Calculations on the band of the symmetric Si-Cl stretch of Cl bonded to Si (mixed with the skeletal bend at Si bonded to two Cl, O and Si; Si-Si stretch of Si bonded to three Cl and Si; the lower in wavenumber of 2 such; one mode per cell) at the reacting site after the step O-H* + Si2Cl6 → O-Si(SiCl3)Cl2* + HCl (SiCl3 = trichlorosilyl) on amorphous SiO$_{2}$ with a surface OH density of 4.1 nm⁻² (1.5 nm² cell) with r2SCAN+rVV10 (remark: not checked against measurements; one small patch, and a learned potential made the glass; the product may have lower forms; less sure, as it couples to atoms that were held) yield an infrared band strength per cell for out-of-plane polarisation of 4.0 km/mol.